At the DFT (PBEsol) level, the band of the symmetric C-H stretch of CH3 bonded to Sn (2 modes per cell) at the reacting site after the step O-SnMe3* + H2O → O-SnMe2(OH)* + CH4 (earlier: SnMe4 binds at O-H and loses Me as CH4) on amorphous InGaZnO4 with 6.9 OH/nm² (1.2 nm² surface cell) (remark: not checked against measurements; one small patch, and a learned potential made the glass; another conformer than in r2SCAN+rVV10; the product may have lower forms) shows an infrared intensity (per cell, field normal to the surface) of 3.4 km/mol. According to r2SCAN+rVV10, the band of the antisymmetric deformation of CH3 bonded to C (mixed with the bend of CH bonded to two C and Ru; 3 modes per cell) at the reacting site before the step O-H* + O-Ru(EtCp)* → (O)2Ru* + EtCpH (earlier: Ru(EtCp)(dmpd) binds at O-H and loses dmpd as Hdmpd; dmpd = 2,4-dimethylpentadienyl) on amorphous SiO2 with 4.1 OH/nm² (1.5 nm² surface cell) (remark: not checked against measurements; one small patch, and a learned potential made the glass) has an infrared intensity (per cell, field normal to the surface) of 1.0 km/mol. According to DFT (PBEsol), the band of the antisymmetric Ge-H stretch of GeH2 bonded to Ge (mixed with the antisymmetric Ge-H stretch of GeH2 bonded to two Ge; one mode per cell) at the reacting site after the step Ge2H6(g) → Ge2H5* + H* (at the two atoms of one dimer (bare Ge and bare Ge)) on pristine Si(001)(2×1) (2.4 nm² surface cell) (remark: not checked against measurements; the product may have lower forms) has an infrared intensity (per cell, field normal to the surface) of 29 km/mol. According to DFT (PBEsol), the band of the symmetric N-C stretch of CH3 bonded to N (one mode per cell) at the reacting site after the step O-H* + SiMe2(NMe2)2 → O-SiMe2(NMe2)* + HNMe2 on hydroxylated monoclinic HfO2(-111) with terminal and bridging OH densities of 2.3 and 2.3 nm⁻² respectively (1.3 nm² surface cell) (remark: not checked against measurements; the product may have lower forms) has an infrared intensity (per cell, field normal to the surface) of 19 km/mol. According to DFT (PBEsol), the band of the wag of NH2 bonded to two Si (one mode per cell) at the reacting site before the step N-MoF5* + N2H4 → N-MoF4(NHNH2)* + HF (earlier: MoF6 binds at N-H and loses F as HF; one surface proton had also moved) on β-Si3N4(0001) with surface densities of 6.0 nm⁻² for NH2 and 6.0 nm⁻² for NH (1.5 nm² surface cell) (remark: not checked against measurements) has an infrared intensity (per cell, field normal to the surface) of 12 km/mol. At the r2SCAN+rVV10 level, the band of the antisymmetric deformation of CH3 bonded to C (mixed with the umbrella of CH3 bonded to C; the lower in wavenumber of 2 such; one mode per cell) at the reacting site after the step ZnEt2 → ZnEt* + Et* on ruthenium(0001) carrying a quarter monolayer of oxygen in hcp hollows, (2×2) (1.0 nm² surface cell) (remark: not checked against measurements; the product may have lower forms) shows an infrared intensity (per cell, field normal to the surface) of 0.0 km/mol. According to DFT (PBEsol), the band of the rock of CH3 bonded to C (the 2nd highest in wavenumber of 3 such; one mode per cell) at the reacting site after the step AlMe2(OiPr) → AlMe(OiPr)* + Me* on clean Mo(110) surface (1.1 nm² surface cell) (remark: not checked against measurements; the product may have lower forms) has an infrared intensity (per cell, field normal to the surface) of 1.3 km/mol.